Computed values

Within r²SCAN+rVV10, the Co_5 cluster on the clean wurtzite ZnO(10-10) surface (no reaction with the surface) (remark: this method missed its lab check; rests on an intact structure that is metastable against reacting with the surface) is found to have a total energy difference, heaped or upright configuration minus flat-lying configuration of 0.04 eV.
Within PBEsol ΔSCF on r²SCAN+rVV10 geometries, a Cl atom (in Cl4W; bonded to W, and to Cu of the surface; one of 4 alike) of the adsorbed product of the step WCl5 → WCl4* + Cl* on bare Cu(100) slab (adsorption density 0.99 nm⁻²) (remark: its lab check passed, but had no case like this; may be in another magnetic state; the product may have lower forms) is found to have a Cl 2p3/2 binding energy (referenced to the Fermi level, calibrated to one measured line) of 198.58 eV.